Q: What does PET-OMat-S (machine-learned potential) give for Au3Sn in Fm-3m?
A: The formation energy is -0.03 eV atom⁻¹.

Task: estimate the Stillinger-Weber (force field) result for HgZn6S7 in R3m.
Answer: lowest optical phonon frequency at Γ (imaginary shown as negative) 28.82 cm-1

Task: estimate the HSE06 result for silver dicyanamide in Pnma (+3% biaxial strain in the (001) plane).
Answer: calculated E_g (direct) 5.184 eV

Task: estimate the AM05 result for ordered BaMg0.75Zn0.25 in P4/mmm.
Answer: average volume per atom 37.7 Å³ per atom

Task: estimate the LDA result for Sc3Au2In in P4/mmm.
Answer: formation energy -0.76 eV atom⁻¹

Q: What does PBEsol give for CrAl4 in I4/m?
A: The average volume per atom is 14.3 Å³ per atom.

Q: What does mTASK give for Al8P5Bi3 in Amm2?
A: The hole eff. mass (directional harmonic avg.) is 0.313 mₑ.

Q: What does r²SCAN give for BeCuGaSe3 in Cc (-1% biaxial strain in the (001) plane)?
A: The effective mass of electrons is 0.17 mₑ.